Crystal  Symmetry  System  Method  Remark  Result
SnSb2Te4  R-3m  Lu atom occupying a Sb lattice site, substitution level 1/8  r2SCAN  -  calculated width of the largest electronic gap close to E_F 0.703 eV; calculated occupied-unoccupied gap 0.703 eV
TlFeF6  R-3  neutral native F interstitial, 32 atoms per supercell  PBE0  doubtful  calculated width of the largest electronic gap close to E_F 2.620 eV